According to one-shot HSE06 on r²SCAN+rVV10 orbitals and geometries, a vacuum-separated ZrO₂ (001) slab containing 6 cation layers and constructed from the monoclinic structure (space group P21/c) (2×1 cell, bare, 2 Sc and 1 V_O per 54 Å² cell with Sc substituted for Zr, dopants in the middle layers) (remark: not checked against measurements; the doped film is only metastable; the k-mesh can miss a band edge) has a surface ionization potential on the side where the vacuum level lies higher of 8.87 eV, an E_vac − E_VBM at the surface with the lower E_vac of 8.63 eV, an electron affinity χ on the side with the higher vacuum level of 3.65 eV, a χ (surface with lower E_vac) of 3.41 eV and a computed band gap (counting any surface states) of 5.2 eV.

At the one-shot HSE06 on r²SCAN+rVV10 orbitals and geometries level, a freestanding (111)-oriented ZrO₂ thin film 6 cation layers thick, cut from the ferroelectric orthorhombic Pca2_1 phase (polar axis c, with 1 × (OH⁻ added on the positive face and H⁺ added on the negative face), doped with 1 Si for Zr per 46 Å² cell, dopants in the middle layers) (remark: not checked against measurements; sensitive to the arrangement of H; the k-mesh can miss a band edge) shows an ionization energy at the positive polar face of 7.31 eV, an E_vac − E_VBM at the negative polar surface of 6.54 eV, a depth of the conduction band minimum below the vacuum level of the positive polar face of 2.16 eV, an electron affinity of the negative polar surface of 1.40 eV and a computed band gap (counting any surface states) of 5.1 eV.

At the r²SCAN+rVV10 level, a free-standing (10-10) film of 6 cation layers cut from wurtzite (P63mc) ZnO (2×1 cell, bare, doped with 1 Ga for Zn and 1 N for O per 34 Å² cell, dopants in the second cation layer) (remark: not checked against measurements; the k-mesh can miss a band edge) shows a depth of the valence band maximum below the vacuum level of the face near the dopants of 5.69 eV, a VBM depth below the far-side vacuum level of 5.85 eV, an E_vac − E_CBM at the surface near the dopants of 4.63 eV, an electron affinity of the far surface of 4.79 eV and a computed band gap (counting any surface states) of 1.1 eV.

At the r²SCAN+rVV10 level, a vacuum-separated Hf₀.₅Zr₀.₅O₂ (1̄11) slab containing 6 cation layers and constructed from the monoclinic structure (space group P21/c) (alternate Hf and Zr planes, no passivation, 2 Lu for Hf and 1 V_O per 44 Å² of cell area, dopants in the innermost layers) (remark: not checked against measurements; the k-mesh can miss a band edge; 4f levels left out) shows a surface ionization potential on the side where the vacuum level lies higher of 6.83 eV, an E_vac − E_VBM at the surface with the lower E_vac of 6.80 eV, an electron affinity χ on the side with the higher vacuum level of 3.16 eV, a χ (surface with lower E_vac) of 3.13 eV and a computed band gap (counting any surface states) of 3.7 eV.

According to one-shot HSE06 on r²SCAN+rVV10 orbitals and geometries, a free-standing (001) film of 6 cation layers cut from monoclinic (P21/c) ZrO2 (2×1 cell, bare, doped with 2 Nd for Zr and 1 O vacancy per 54 Å² cell, dopants in the outermost cation layer) (remark: not checked against measurements; includes a lasting rearrangement of the host; the k-mesh can miss a band edge; 4f levels left out) has a depth of the valence band maximum below the vacuum level of the face near the dopants of 6.94 eV, a VBM depth below the far-side vacuum level of 8.84 eV, an E_vac − E_CBM at the surface near the dopants of 1.61 eV, an electron affinity of the far surface of 3.52 eV and a computed band gap (counting any surface states) of 5.3 eV.

According to one-shot HSE06 on r²SCAN+rVV10 orbitals and geometries, a free-standing (112) film of 8 cation layers cut from tetragonal (P42/nmc) Hf0.5Zr0.5O2 (indexed on a 3.6 × 3.6 × 5.2 Å cell, Hf and Zr in alternate planes, with 2 H2O taken up on each face per 37 Å² cell) (remark: not checked against measurements; it may have no barrier to the lower form; sensitive to the arrangement of H; only metastable; the k-mesh can miss a band edge) has a surface ionization potential on the side where the vacuum level lies higher of 7.04 eV, an E_vac − E_VBM at the surface with the lower E_vac of 6.58 eV, an electron affinity χ on the side with the higher vacuum level of 1.48 eV and a χ (surface with lower E_vac) of 1.03 eV.

At the HSE06 on r²SCAN+rVV10 geometries level, a free-standing (001) film of 3 cation layers cut from polar orthorhombic (Pca21) ZrO2 (polar axis c, bare) (remark: not checked against measurements; it may have no barrier to the lower form; only metastable; the k-mesh can miss a band edge) shows an ionization energy at the positive polar face of 5.56 eV, an E_vac − E_VBM at the negative polar surface of 8.01 eV, a depth of the conduction band minimum below the vacuum level of the positive polar face of 2.02 eV, an electron affinity of the negative polar surface of 4.47 eV and a computed band gap (counting any surface states) of 3.5 eV.

According to one-shot HSE06 on r²SCAN+rVV10 orbitals and geometries, a self-supporting (101)-cut sheet of tetragonal anatase (I41/amd) TiO₂ made up of 6 layers of cations (2×1 cell, bare, 2 La and 1 V_O per 39 Å² cell with La substituted for Ti, dopants in the middle layers) (remark: not checked against measurements; the k-mesh can miss a band edge) has a surface ionization potential on the side where the vacuum level lies higher of 8.50 eV and an E_vac − E_VBM at the surface with the lower E_vac of 7.86 eV.

At the r²SCAN+rVV10 level, a free-standing (0001) film of 4 cation layers cut from hexagonal (P-3m1) La2O3 (indexed on a 3.9 × 3.9 × 6.1 Å cell, 2×2 cell, with 3 × (O replaced by NH) on each face per 53 Å² cell) (remark: the same calculation in HSE06 missed its lab check; sensitive to the arrangement of H; the k-mesh can miss a band edge) shows an ionisation energy from the bulk band edge (mean of both faces) of 5.46 eV.

According to one-shot HSE06 on r²SCAN+rVV10 orbitals and geometries, an isolated slab with 6 metal-atom layers built from bulk P42/nmc Hf₀.₅Zr₀.₅O₂ in the (101) orientation (Miller indices w.r.t. a = 3.6, b = 3.6, c = 5.2 Å, alternating Hf/Zr planes, clean, 1 V_O and 1 Ca_Hf per 45 Å², subsurface dopants (cation layer 2)) (remark: not checked against measurements; the doped film is only metastable; the k-mesh can miss a band edge) has a depth of the valence band maximum below the vacuum level of the face near the dopants of 6.95 eV, a VBM depth below the far-side vacuum level of 7.89 eV, an E_vac − E_CBM at the surface near the dopants of 1.53 eV, an electron affinity of the far surface of 2.46 eV and a computed band gap (counting any surface states) of 5.4 eV.

According to r²SCAN+rVV10, the 5-cation-layer CeO₂(111) slab (fluorite, Fm-3m) in vacuum (51 Å² surface cell, 3 O swapped for NH on each of the top and bottom faces) (remark: the same calculation in HSE06 missed its lab check; sensitive to the arrangement of H; the k-mesh can miss a band edge) has an ionisation energy from the bulk band edge (mean of both faces) of 5.78 eV.

At the one-shot HSE06 on r²SCAN+rVV10 orbitals and geometries level, a free-standing (11-20) film of 4 cation layers cut from α (corundum, R-3c) Ga2O3 (indexed on a 5.0 × 5.0 × 13.4 Å cell, bare) (remark: not checked against measurements; the k-mesh can miss a band edge) shows an ionization energy averaged over both surfaces of 8.29 eV and a χ (mean of both faces) of 4.71 eV.